First-principles data

formula  space group  system  theory  result
(11-20)-oriented Mg3MoO6 surface  R3  -  r2SCAN+U  adsorption energy of CO on a metal or metalloid ion -0.38 eV
(1 0 0)-oriented gamma-LiFeO2 surface  I41/amd  on: cation  r2SCAN+U  adsorption energy of CO on a metal or metalloid ion -0.16 eV; adsorption energy of H2O on a metal or metalloid ion -0.54 eV; adsorption energy of CO on a metal or metalloid ion less that of H2O 0.38 eV
(0 0 1)-oriented Fe9Ti7O24 surface  P1  on: cation  r2SCAN+U  adsorption energy of CO on a metal or metalloid ion -0.57 eV
(0 0 1)-oriented Mg2MoO4 surface  P4122  -  r2SCAN+U  adsorption energy of CO on a metal or metalloid ion -1.03 eV
β-Sr2SiO4  P21/c  (010) surface, on: cation  r2SCAN  adsorption energy of CO on a metal or metalloid ion -0.29 eV
(11-20)-oriented Mg2MnWO6 surface  R3  -  r2SCAN  adsorption energy of CO on a metal or metalloid ion -0.46 eV
(0 1 0)-oriented CrVO4-III surface  -  on: cation  r2SCAN+U  adsorption energy of CO on a metal or metalloid ion -0.58 eV; adsorption energy of H2O on a metal or metalloid ion -1.03 eV; adsorption energy of CO on a metal or metalloid ion less that of H2O 0.45 eV
(0 0 1)-oriented Fe7Ti3O15 surface  P-1  on: cation  r2SCAN+U  adsorption energy of CO on a metal or metalloid ion -0.53 eV
BaGd2NiO5  Immm  (010) surface  r2SCAN+U  adsorption energy of CO on a metal or metalloid ion -0.32 eV
Gd6WO12  R-3  (0001) surface  r2SCAN  adsorption energy of CO on a metal or metalloid ion -0.30 eV
(11-20)-oriented Zn2InGaO5 surface  R3m  -  r2SCAN  adsorption energy of CO on a metal or metalloid ion -0.48 eV
(0 0 1)-oriented Fe7Si4O16 surface  P21/c  on: cation, u: Fe 5  r2SCAN+U with 5 eV on Fe  adsorption energy of CO on a metal or metalloid ion -0.80 eV; adsorption energy of H2O on a metal or metalloid ion -1.34 eV; adsorption energy of CO on a metal or metalloid ion less that of H2O 0.54 eV
Gd2W4O15  P21/c  (100) surface, on: cation  r2SCAN+U  adsorption energy of CO on a metal or metalloid ion -0.43 eV; adsorption energy of H2O on a metal or metalloid ion -1.02 eV; adsorption energy of CO on a metal or metalloid ion less that of H2O 0.59 eV
(0 0 1)-oriented Ruddlesden-Popper Sr2TiO4 surface  -  -  r2SCAN  adsorption energy of CO on a metal or metalloid ion -0.29 eV
(1 0 0)-oriented TiSnO4 surface  I41md  on: cation  r2SCAN  adsorption energy of CO on a metal or metalloid ion -0.55 eV
DyVO3  Pnma  (121) surface  r2SCAN+U  adsorption energy of CO on a metal or metalloid ion -0.86 eV
(1 1 0)-oriented MgMo2O4 surface  Fd-3m  on: cation  r2SCAN+U  adsorption energy of CO on a metal or metalloid ion -1.58 eV